Computed values

Q: What does PBEsol on HSE06 geometries give for the (Al_Ti + Ga_Ti) complex in rutile O₂Ti (charge -1, spin 1/2, about C1 symmetry, nucleus: Ga with 6 O at 1.94 to 2.06 Å, part of the defect, 2.06 Å from the atom with the most spin) (remark: this charge is never the stable one; the isotropic part lacks core polarization)?
A: The isotropic ⁶⁹Ga hyperfine coupling a is -57.1 MHz and the axial ⁶⁹Ga hyperfine coupling b (A∥ = a + 2b) is -0.63 MHz.

Task: estimate the DD-RSH-CAM result for W_Al in Al₃As₄In (P4̄3m, #215) (chemically ordered alloy) (remark: spin-orbit coupling matters here, and is left out; less sure for a partly filled d or f shell).
Answer: transition level above valence band (+1/0) 1.16 eV, transition level below conduction band (+1/0) 1.09 eV, transition level above valence band (0/-1) 1.81 eV and transition level below conduction band (0/-1) 0.44 eV